Calculated properties

rhombohedral Mg3Zr2 [R-3m], (0001) biaxial strain, ε∥ = +3%, ε⊥ = 0 by EAM (force field) => lowest optical phonon at the zone centre (negative if imaginary) 59.89 cm⁻¹
monoclinic Ti2Pt3 [C2/m] by MACE-MPA-0 (machine-learned potential) => lowest optical phonon at the zone centre (negative if imaginary) 91.58 cm⁻¹